DFT results

Within GGA-PBEsol, VTi3C4 (space group Cmmm) is found to have a minimum optical phonon frequency ω_min at the Γ point (imaginary modes negative) of 218.6 cm-1, an EPC constant λ of 0.453 and an average distance an electron travels between collisions at 300 K of 6.042 nm.
Within GGA-PBEsol, BiIn2Au2Sb (space group #115) is found to have a theoretical E_g of 0.00 eV.
Li2CsAs (space group #59) (on the lattice of CsLi2Sb) was studied in DD-RSH-CAM, where its theoretical minimum vertical band gap equals 1.335 eV.
Within EAM (force field), AgPtCuAl (space group Pmmm) is found to have a cell volume per atom of 14.6 Å^3/atom.
Pt2Cs4S2TeSe (space group #8) (at 2 GPa) was studied in HSE, where its theoretical minimum vertical band gap equals 2.346 eV.
Within PET-OMat-S (machine-learned potential), TaZrCrMo3 (space group R3m) (on the lattice of HfZrCrMo3) is found to have a minimum optical phonon frequency ω_min at the Γ point (imaginary modes negative) of 116.2 cm-1.
Within r²SCAN+D3(BJ), Zn3Al (space group #221) (on the lattice of AlPd3) is found to have a density of states within about 0.2 eV of the Fermi energy of 0.278 states/eV per atom and a Fermi-surface average of v_F of 13.85 10⁵ m/s.
AgPdPtSb (space group #216) was studied in GGA-PBEsol, where its density of states within about 0.2 eV of the Fermi energy equals 0.398 states/eV per atom, its Fermi-surface average of v_F equals 7.268 10⁵ m/s, its G_H equals 20.64 GPa, its Young's modulus (Voigt–Reuss–Hill average) equals 59.36 GPa, its elastic constant C11 equals 165.6 GPa and its elastic constant C12 equals 157.5 GPa.
Ti2Mg2SrO7 (space group #44) (-3% uniaxial strain along [100]) was studied in r²SCAN, where its theoretical minimum vertical band gap equals 3.562 eV.
In6N5As (space group P31m) was studied in DFT-LDA, where its heat of formation equals -0.13 eV atom⁻¹.
CuAgF6 (space group #149) (+3.6% shear strain between [11-20] and [1-100]) was studied in PET-OMat-S (machine-learned potential), where its strain energy equals 1.189 meV per atom and its shear stress σ_s equals 0.828 GPa.
Within r²SCAN, SnPbGe4S2Te4 (space group Cm) (remark: doubtful) is found to have an electron band mass of 0.23 m_0.
Within DD-RSH-CAM, HfSr4Ge3O12 (space group #2) is found to have a theoretical minimum vertical band gap of 5.581 eV.
Within r²SCAN, RuCaP (space group #129) (remark: doubtful: the cell's symmetry or starting geometry may have kept it from a lower structure) is found to have a density of states within about 0.4 eV of the Fermi energy of 0.541 states/eV per atom and a maximum phonon frequency at Γ (simulation cell) of 354.1 cm-1.
Ca2RbO6At (space group #148) (on the lattice of RbSr2O6At) was studied in r²SCAN+D3(BJ)-ATM, where its minimum optical phonon frequency ω_min at the Γ point (imaginary modes negative) equals 56.71 cm-1, its one-third of the trace of the high-frequency dielectric tensor equals 3.313 and its polarization-averaged long-wavelength refractive index equals 1.820.
Within HSE, L12 Co3Nb is found to have a density of states within about 0.2 eV of the Fermi energy of 0.384 states/eV per atom and a Fermi-surface average of v_F of 4.445 10⁵ m/s.